Computed values

AuSnNb4C2 (space group C2/m, no. 12) by r²SCAN (remark: doubtful: the cell and its end members may not have kept one structure) -> formation energy referenced to the P63/mmc phases of Nb2AuC and Nb2SnC -47.91 meV/atom